DFT results

We ran r²SCAN+rVV10 on an unsupported (01$\bar{1}$1)-oriented slab of 6 cation layers from the P-3m1 hexagonal polymorph of La$_2$O$_3$ (1 × (3 O → 2 N) per face per 55 Å² cell, 2×1 surface cell, indices w.r.t. the 3.9 × 3.9 × 6.1 Å cell) (remark: not checked against measurements) and found that its average bond length of nitrogen bonded to 6 cations within the film is 2.67 Å and its mean Bader charge of N bound to 6 cations inside the film is -1.74 e.